r2SCAN predicts that PbSnSSe (Pmm2) (-2.25% biaxial strain in the (001) plane) has an energy difference ΔE with respect to the unstrained lattice of 8.817 meV per atom and an average in-plane stress (tensile positive) of -2.241 GPa.
r2SCAN predicts that Be2Ir4GaAl (R-3m) (+1.6% biaxial strain in the (0001) plane) has a unit-cell edge length a of 4.184 angstrom, a c lattice constant of 19.93 angstrom, a ρ of 14.57 g/cc, a mean NN distance of 2.469 angstrom, a shortest Al–neighbor distance in the first coordination shell of 2.499 angstrom and a maximum first-shell Al–neighbour separation r_max of 2.550 angstrom.